| crystal | symmetry | functional | result |
|---|---|---|---|
| Y2CoIrAl | Imm2 | DFT (r2SCAN) | average volume of yttrium atoms by Bader partitioning 15.7 Å³; average volume of cobalt atoms by Bader partitioning 21.3 Å³; average volume of iridium atoms by Bader partitioning 30.8 Å³; average volume of aluminum atoms by Bader partitioning 14.4 Å³ |
| NbCrRuZn | F-43m | DFT (r2SCAN) | σ_abs/V for a small spherical nanoparticle in water at λ = 400–700 nm 7.1 μm²/μm³; σ_abs/V for a small spherical nanoparticle in water at λ = 700–1350 nm 2.1 μm²/μm³ |
| CrSiTe4 | C2/m | r2SCAN+rVV10 | average volume of chromium atoms by Bader partitioning 11.9 Å³; average volume of silicon atoms by Bader partitioning 14.1 Å³; average volume of tellurium atoms by Bader partitioning 33.2 Å³ |
| Bi2Sn2Te2S3 | P-3m1 | r2SCAN+rVV10 | heat of formation -0.38 eV atom⁻¹ |
| La8Al2Sn | Immm | DFT (r2SCAN) | ε′(633 nm) -8.6; ε_2 at 633 nm 21 |
| C10H17N3PbS2 | P-1 | r2SCAN+rVV10 | CBM effective mass 0.94 m₀ |
| NiCoGaO4 | P4122 | hybrid DFT (HSE06) | calculated band gap 3.38 eV |
| KTl2SbBr6 | R3 | r2SCAN+rVV10 | energy above hull (E_hull) 51 meV/atom; atomisation energy per atom 2.75 eV atom⁻¹; calculated density 4.81 g/cm^3; ΔE_f with SOC -0.975 eV atom⁻¹ |